{"formula": "alpha-quartz GeO2", "case": "V_Ge-H_i associate, charge 0, C1 symmetry, local vibrational mode: the 2nd highest of 4, mostly of atoms other than the defect's H and O, in a phonon gap", "xc": "r²SCAN", "mode kinetic energy fraction on O at 0.97 Å from the defect's H": 0.79, "fractional contribution to the mode kinetic energy from a Ge atom in the neighbourhood of the defect": 0.17}
{"formula": "hexagonal Os", "sg": "P63/mmc, hexagonal", "case": "F at a vacancy trap site, nearest neighbors of F: 3 Os", "xc": "r²SCAN", "energy quantum of the softest of the three localised fluorine vibrations with the host held fixed [meV]": 36, "second-lowest of the three local vibrational mode energies of F (host atoms fixed) [meV]": 36, "highest F vibrational frequency ħω in the rigid-lattice approximation [meV]": 44}
{"formula": "orthorhombic Si2N2O", "sg": "Cmc21, orthorhombic", "case": "C_N-C_N associate, charge 0, spin 1, about C1 symmetry, nucleus: C with 3 Si at 1.80 to 1.81 Å, part of the defect, 2.88 Å from the atom with the most spin", "xc": "HSE", "isotropic ¹³C hyperfine coupling constant [MHz]": 31.1, "¹³C anisotropic hyperfine parameter b (A∥ = a + 2b) [MHz]": 33.6, "site spin magnetisation (Voronoi-cell integration) [electrons]": 0.797, "N_s↑ − N_s↓ in the atom's PAW sphere [electrons]": 0.022, "N_p↑ − N_p↓ in the atom's PAW sphere [electrons]": 0.374}
{"formula": "amorphous InGaZnO4 (a-InGaZnO4)", "case": "Zn atom (neighbours O at 1.94, 2.01 and 2.04 Å; H at 1.68 Å; nearest metal In at 2.94 Å; 1.68 Å from the defect) at an O vacancy holding one H (charge -1; as H on metal; the missing O was bonded to 3 In and 1 Zn; nearest metals In at 1.7 Å, Zn at 1.7 Å, In at 2.1 Å, In at 2.5 Å and Ga at 3.6 Å)", "xc": "HSE06 ΔSCF on r²SCAN geometries", "remark": "not checked against measurements; a learned potential made the glass; it may ionize in a larger cell; metals trap two of the electrons, and in HSE06 such forms are almost never as stable as charge +1; without the cell's charged background, about 0.2 eV higher per unit of positive charge", "ΔE_B(Zn 2p) with respect to the pristine-film Zn average [eV]": -0.23}
{"formula": "monoclinic HfO2", "case": "Sn_Hf-Sn_Hf associate, spin-1/2 center with charge -1 and roughly C1 symmetry", "xc": "r²SCAN on HSE06 geometries", "remark": "this charge is never the stable one", "integrated spin density summed over all Hf sites [electrons]": 0.09, "integrated spin density summed over all O sites [electrons]": 0.51, "integrated spin density summed over all Sn sites [electrons]": 0.40}
{"formula": "CH2 on Te's site in free-standing monolayer 2H-MoTe2", "xc": "HSE", "remark": "a lower bound, as the guest's own compounds aren't counted; not checked against measurements", "zero-charge formation energy under molybdenum-rich conditions, with carbon from graphite and hydrogen from H2 gas [eV]": 1.14, "zero-charge formation energy under tellurium-rich conditions, with carbon from graphite and hydrogen from H2 gas [eV]": 1.64}
{"formula": "an O vacancy near the interface of HfO2/SiO2 on Si0.75Ge0.25(001) strained to Si", "case": "2.6 Å into the amorphous SiO2 from interface 1, the upper (001) face of Si0.75Ge0.25 against SiO2, total charge 0, reaction: among the atoms of Si-Si + H2O, a step that breaks Si-H and O-H and forms Si-H and O-H", "xc": "RPBE", "remark": "one path at one site in one model; a more direct path may be much lower; not checked against measurements", "E_a,fwd [eV]": 2.91, "reverse barrier [eV]": 2.93}
{"formula": "NbOI2-type TiOBr2 monolayer", "case": "optimized after seeding polar displacements", "xc": "r²SCAN", "remark": "not checked against measurements", "lattice constant along the metal-oxygen chain axis [angstrom]": 3.772, "lattice constant along the halide-bridged axis [angstrom]": 7.315, "height difference h between the uppermost and lowermost atomic planes [angstrom]": 3.63, "metal dimerisation, long minus short metal-metal distance across the halogen bridges [angstrom]": 0.000, "in-plane component of the 2D polarization [pC/m]": 205, "Z_eff per metal atom over its polar displacement [e]": 8.9}
{"formula": "the reaction HCOOH* → HCO* + OH* on Ru(0001) precovered with 1.3 dmpd per nm²", "case": "1.59 nm² cell, dmpd: 2,4-dimethylpentadienyl", "xc": "harmonic transition-state theory on RPBE//rev-vdW-DF2", "remark": "any barrier to entering the layer is left out", "log10 γ (reaction probability per gas-phase collision with the surface, no blocking by the layer, 300 °C)": -8.9}
{"formula": "amorphous In-Ga-Zn-O (In:Ga:Zn = 3:2:1)", "case": "In atom (with a share of the trapped electrons; neighbours O at 2.16, 2.20, 2.24, 2.32 and 2.55 Å; nearest metal In at 2.94 Å; 1.67 Å from the defect) at an O vacancy with one H 2.4 Å away (charge -1; as H on metal; the missing O was bonded to 1 In, 1 Ga and 2 Zn; the metals nearest to the vacant site are In at 1.7 Å, In at 1.9 Å, Ga at 2.5 Å, In at 2.5 Å and In at 3.4 Å)", "xc": "r²SCAN", "remark": "such values missed their lab check, which had only other elements; a learned potential made the glass; it may ionize in a larger cell; metals trap two of the electrons, and in HSE06 such forms are almost never as stable as charge +1", "C_Q (e²qQ/h) of ¹¹⁵In [MHz]": 154, "η_Q": 0.71}
{"formula": "the reaction [CH3][N]1[SiH2]2[N]([CH3])[C]12[CH3]* → cyclo[C(CH3)(NCH3)N(CH3)SiH2]* on Ni/Si-terminated NiSi(010) (axes b < a < c)", "xc": "r²SCAN+rVV10//rev-vdW-DF2", "remark": "not checked against measurements; a bond is so stretched that an adsorbate may be little more than its pieces", "reaction energy at infinite separation of the adsorbed species [eV]": 0.61}
{"formula": "Nb(110) slab, initially bare, with Br surface coverage of 9.8 atoms per square nanometre", "case": "removal of one surface atom as NbBr3(g), periodic surface cell, 0.92 nm² in area", "xc": "RPBE//r²SCAN+rVV10", "remark": "not checked against measurements; an upper bound", "removal energy at the easiest site found, with any ligands taken from the surface [eV]": 1.29}